First-principles data

Sn₃Si₄Ge (Cm) / PET-MAD-S 1.6 (machine-learned potential) / formation energy 0.20 eV per atom
Zr₃CN₂ (Immm) / PET-OMAD-S (machine-learned potential) / formation energy -1.68 eV per atom
tetragonal Fe₂As (P4/nmm) / r2SCAN (remark: doubtful: it includes the strain energy of another functional's geometry) / formation energy 0.00 eV per atom
Ta₂ScYO₈ (P2) / r2SCAN / formation energy -3.51 eV per atom
1T-Nb₂CS₂, isolated sheet, 1L / PET-OMat-S (machine-learned potential) (remark: doubtful: it includes the strain energy of another functional's geometry) / formation energy -0.87 eV per atom
Cr₂ThB₆ (Immm) / PBEsol / formation energy -0.65 eV per atom
MoWSe₂Te₂ (Pmn2₁), isolated sheet, 1L / PBE+D3(BJ) / formation energy -0.20 eV per atom
NaBiTi2O6 (C2/m) / SevenNet-l3i5 (machine-learned potential) / formation energy -2.41 eV per atom